transition-state theory on HSE06-D3(BJ)//r2SCAN+rVV10 run on amorphous Al2O3 with 7.2 OH per nm², reaction C6H5S* + H2 → PhSH + H* at a full inhibitor layer of benzenethiol (bound by PhSH + OH* → C6H5S* + H2O; 2.7 per nm²), 1.11 nm² cell, gas at 10 Pa (remark: r2SCAN+rVV10 missed its lab check on layers' densities and losses; a higher saddle may lie on the way; includes a surface proton's move; one patch of a glass that a learned potential made; other bonds change too; the reference surface relaxed to a lower form; the slab has a lower form) finished: Arrhenius activation energy for reaction from the adsorbed state (250 °C) = 1.22 eV, common logarithm of the forward reaction rate coefficient (per second, from the adsorbed state) at 250 °C = -0.7
transition-state theory on r2SCAN+rVV10 run on pristine Ru(0001), reaction HfCp(NMe2)3 → C11H22HfN3* + H* (by C-H scission; HfCp(NMe2)3 = (cyclopentadienyl)tris(dimethylamido)hafnium) at a full inhibitor layer of ethanethiol (bound by EtSH → C2H5S* + ½ H2; 6.3 per nm²), less one molecule per cell,, A = 1.57 nm², P = 10 Pa (remark: not checked against measurements; an unconfirmed saddle; the inhibitors move aside, over an unknown barrier; with estimated vibrations) finished: Arrhenius activation energy for reaction from the adsorbed state (250 °C) = 1.83 eV, log10 A (s⁻¹), reaction from the adsorbed state, 250 °C = 8.4, common logarithm of the forward reaction rate coefficient (per second, from the adsorbed state) at 250 °C = -9.2, log10 of the reaction probability per impingement at T = 250 °C = -22.0
transition-state theory on HSE06-D3(BJ)//r2SCAN+rVV10 run on amorphous Si3N4 with 4.3×10¹⁴ cm⁻² NH2 and 4.3×10¹⁴ cm⁻² NH, reaction NH2* + pyrrole → NC4H4* + NH3, A = 1.16 nm², P = 10 Pa (remark: r2SCAN+rVV10 missed its lab check on sticking probabilities; its edge-sharing tetrahedra may be unusually reactive; one patch of a glass that a learned potential made; the slab has a lower form; with estimated vibrations) finished: Arrhenius activation energy for reaction from the adsorbed state (250 °C) = 1.67 eV, common logarithm of the forward reaction rate coefficient (per second, from the adsorbed state) at 250 °C = -4.5, log10 kr (reverse reaction, kr in s⁻¹) at 250 °C = -0.9, log10 of the reaction probability per impingement at T = 250 °C = -13.5
transition-state theory on rev-vdW-DF2//r2SCAN+rVV10 run on amorphous SiO2 with 4.1 OH/nm², reaction O-H* + ZnEt2 → O-ZnEt* + C2H6 (ZnEt2 = diethylzinc) at a full inhibitor layer of (dimethylamino)trimethylsilane (bound by SiMe3(NMe2) + H* → SiC3H9* + C2H7N; 2.8 per nm²), A = 1.45 nm², P = 10 Pa (remark: not checked against measurements; one patch of a glass that a learned potential made; the slab has a lower form; with estimated vibrations) finished: Arrhenius activation energy for reaction from the adsorbed state (250 °C) = 1.08 eV, common logarithm of the forward reaction rate coefficient (per second, from the adsorbed state) at 250 °C = 0.9, log10 kr (reverse reaction, kr in s⁻¹) at 250 °C = -5.0, log10 of the reaction probability per impingement at T = 250 °C = -12.8